{"formula": "interstitial O atom in the vicinity of the a-La2O3/a-SiO2 interface", "case": "inside the amorphous La2O3 film, 5.3 Å off interface 1, +2 state bonded to 3 lanthanum and 1 oxygen, -2 state bonded to 4 lanthanum", "xc": "r2SCAN", "remark": "one site in one model; the same calculation in HSE06 missed its lab check", "thermodynamic transition level ε(+2/0) relative to the valence band maximum of amorphous La2O3 [eV]": 0.61}
{"formula": "missing O atom near the interface of amorphous La2O3 with amorphous HfO2", "case": "5.2 Å deep in the a-HfO2 layer measured from interface 2, bonded to 3 Hf", "xc": "r2SCAN", "remark": "one site in one model; the glass itself may hold the carrier; includes a wider rearrangement of the stack; not converged with the cell's size; a lower structure may be missing; the same calculation in HSE06 missed its lab check", "thermodynamic transition level ε(+2/0) relative to the valence band maximum of amorphous La2O3 [eV]": 2.96}